{"compound": "free pair of neutral strontium atoms", "system": "lowest electronic state found, relative to the separate atoms", "method": "scalar-relativistic LDA", "remark": "not checked against measurements", "interaction energy (2.2 Å apart) [eV]": 4.279, "interaction energy (2.4 Å apart) [eV]": 2.796, "interaction energy (2.6 Å apart) [eV]": 2.010, "interaction energy (2.8 Å apart) [eV]": 1.574, "interaction energy (3 Å apart) [eV]": 1.097, "interaction energy (3.25 Å apart) [eV]": 0.682}
{"compound": "amorphous HfO2 with 6.7 F per nm²", "system": "reaction Hf* + 4 F* + H(Me2amd)(g) → Hf vacancy + HfF3(Me2amd)(g) + HF(g) (Me2amd = N,N'-dimethylacetamidinate) at a top Hf atom (originally bonded to 5 F and 1 O), 1.19 nm² cell", "method": "ωB97M-V//r2SCAN+rVV10", "remark": "r2SCAN+rVV10 missed its lab check on which materials etch; one patch of a glass that a learned potential made; the surface is metastable, as it has a lower form", "overall reaction energy per atom removed [eV]": 4.64}
{"compound": "wurtzite AlN with charge-compensating vacancies on 4.17% of cation sites and 4.17% of N sites", "system": "stress-free, Al46N46 cell", "method": "r2SCAN+rVV10", "effective coordination number of Al": 3.9, "mean bond length of Al [Å]": 1.883, "effective coordination number of N": 3.9, "mean bond length of N [Å]": 1.883}
{"compound": "amorphous MoO3 with an OH density of 4.1 nm⁻², as a model of native Mo oxide", "system": "reaction O-H* + Hf(NMe2)4 → O-Hf(NMe2)3* + HNMe2 (Hf(NMe2)4 = tetrakis(dimethylamido)hafnium) at a full inhibitor layer of (dimethylamino)trimethylsilane (bound by SiMe3(NMe2) + H* → SiC3H9* + C2H7N; 2.7 per nm²), less one molecule per cell,, 1.46 nm² cell, gas at 10 Pa", "method": "transition-state theory on optB88-vdW//r2SCAN+rVV10", "remark": "not checked against measurements; from a constrained structure, not a true saddle; its electronic state is in doubt; one patch of a glass that a learned potential made; the true top may be higher; with estimated vibrations", "log10 of the net rate per site in s⁻¹, ignoring competing reactions (150 °C)": 3.5, "log10 of the net rate per site in s⁻¹, ignoring competing reactions (250 °C)": 4.0, "log10 of the net rate per site in s⁻¹, ignoring competing reactions (350 °C)": 3.4}
{"compound": "gas-phase dissociative electron attachment e⁻ + MoCp(OMe) → MoCp⁻ + OCH3", "method": "ωB97M-V//ωB97X-D3(BJ)", "remark": "not checked against measurements", "thermochemical threshold energy at 0 K [eV]": 3.90}
{"compound": "gaseous H3PO4", "system": "name: phosphoric acid", "method": "r2SCAN-D4//ωB97X-D3(BJ)", "remark": "this method's mean absolute error is over its lab check's limit", "vertical ionization energy [eV]": 11.11}
{"compound": "SnMe4 adsorbed on bare Cu(111)", "system": "coverage 1.14 per nm², intact", "method": "r2SCAN+rVV10", "deformation energy of the surface [eV]": 0.00, "deformation energy of the adsorbate [eV]": 0.06, "interaction energy of the deformed adsorbate and surface [eV]": -0.62, "nonlocal dispersion term of the adsorption energy [eV]": -0.44}
{"compound": "interstitial H in amorphous In-Ga-Zn oxide (In:Ga:Zn = 2:1:3)", "system": "162-atom sample no. 2", "method": "r2SCAN", "remark": "a learned potential made the glass; the activation energy is too high, to judge by measurements", "long-range migration barrier from the deepest site (charge +1) [eV]": 1.24}